Simulation summary

* S diffusion along the Σ3 (112)[1-10] symmetric tilt grain boundary in fcc Rh: RPBE (remark: the same calculation in r2SCAN missed its lab check) relative energy of substitutional S, referenced to the most stable S state there 0.46 eV, E(S_Rh + V_Rh pair) − E(most stable S state there) 1.18 eV, relative stability of the S interstitial/interstitialcy (energy above the lowest-energy S state there) 0.00 eV
* S diffusion in fcc Au (bulk): r²SCAN (remark: this method missed its lab check) relative energy of substitutional S, referenced to the most stable S state there 0.00 eV, E(S_Au + V_Au pair) − E(most stable S state there) 0.08 eV, relative stability of the S interstitial/interstitialcy (energy above the lowest-energy S state there) 1.16 eV